First-principles data

RuO$_{4}$ adsorbed on Ru(0001) with a precoverage of 7.9 NH nm⁻², 1.02 nm² cell | optB88-vdW//rev-vdW-DF2 (remark: the same calculation in rev-vdW-DF2 missed its lab check on clean surfaces; the layer rearranges into a higher form than its reference, and a lower one may exist; an adsorbed state may be short-lived) | energy of adsorption (negative = exothermic): -3.48 eV
HI adsorbed on Mo(110) precovered with 6.2 Br per nm², 1.12 nm² cell | r2SCAN+rVV10//rev-vdW-DF2 (remark: the same calculation in rev-vdW-DF2 missed its lab check on clean surfaces) | energy of adsorption (negative = exothermic): -0.69 eV